compound  space group  system  method  N(E) within ~0.4 eV of EF [states/eV per atom]
HfNbRh6  P4/mmm  neutral V_{Hf}, calculated in a cell of 32 atoms  r²SCAN  0.833
NbW3S7Se  Cm  -  rVV10  0.309